sinoite (Si₂N₂O), P-P pair (PSi–PSi), charge state -2, C1 symmetry
functional: DFT (r2SCAN)
length of the shortest P–N bond at the defect center: 1.528 Å
total spin magnetic moment: 0 μ_B